{"compound": "GaSnBi", "system": "(110) film, about 12 Å thick, with Zn for the outermost Ga", "method": "vdW-DF", "work function [eV]": 3.95}
{"compound": "Au3SnBi3", "space_group": "R-3", "method": "GGA-PBEsol", "volume [Å³ per atom]": 25.5}
{"compound": "In4GaAl2N7", "space_group": "Cm", "system": "Pb-on-In substitution (Pb_In) (site 1 of 4), substitution level 1/8", "method": "DFT-LDA", "remark": "doubtful: it includes the strain energy of another functional's geometry", "substitution energy [eV]": 2.12}
{"compound": "CoPt5", "space_group": "Cmmm", "method": "r2SCAN meta-GGA", "net moment [μB per atom]": 0.61}